* ordered HgS0.8Te0.2 in R3m, #160: vdW-DF2 calculated electronic band gap 0.0 eV
* ordered Sn0.25Si0.75 in Pmma, #51, ε_[001] = -3%, uniaxial: DFT-HSE06 calculated electronic band gap 0.0 eV